Computed values

Q: What does r²SCAN+SOC give for SrAg2Br4 [C2/m, no. 12]?
A: The spin-splitting energy ΔE (VB) is 0.00 meV, the linear spin-splitting coefficient for holes is 0.00 eV Å, the spin-splitting energy ΔE (CB) is 0.00 meV and the conduction-band spin-splitting constant α is 0.00 eV Å.

Q: What does r2SCAN give for Ti5Sb3 [P63/mcm]?
A: The per-atom electron population of the occupied Ti(3d) states is 3.1, the mean energy of the filled titanium 3d states measured from the Fermi level is -1.62 eV, the per-atom electron population of the occupied Sb(5s) states is 1.5, the mean energy of the filled antimony 5s states measured from the Fermi level is -10.63 eV, the per-atom electron population of the occupied Sb(5p) states is 3.7 and the mean energy of the filled antimony 5p states measured from the Fermi level is -4.05 eV.

Q: What does r2SCAN give for LaCu2 [P6/mmm, no. 191]?
A: The NN Cu–Cu separation is 2.48 Å and the nearest-neighbour La–Cu distance is 3.15 Å.

Task: estimate the r²SCAN+rVV10 result for C4H6N10 [P21/c].
Answer: E_form 0.00 eV atom⁻¹

Task: estimate the r2SCAN result for sodium azide [R-3m, no. 166].
Answer: per-atom electron population of the occupied N(2p) states 3.3 and centre of gravity of the occupied N 2p states with respect to the top of the valence band -4.26 eV

Task: estimate the r2SCAN result for La6Pt2AuN [P2_1/c, no. 14].
Answer: N-site Vzz 1.88 ×10²¹ V/m², asymmetry parameter η of the N EFG tensor 0.72, N quadrupolar coupling magnitude 0.928 MHz and highest ν_NQR(N) 0.863 MHz

Q: What does r²SCAN+rVV10 give for C16H16N6O8 [C2, no. 5]?
A: The elastic shear modulus is 6.8 GPa, the Young's modulus of elasticity is 18.1 GPa, the negative ratio of transverse to axial strain is 0.33, the density is 1.62 g/cc, the bulk modulus of elasticity is 16.0 GPa and the A^U is 7.1.

Q: What does r2SCAN give for CaY3Ru [P2_1/m, no. 11]?
A: The maximum ρλ over the transport axes is 36.5 ×10⁻¹⁶ Ω m² and the transport spin polarization is 15 %.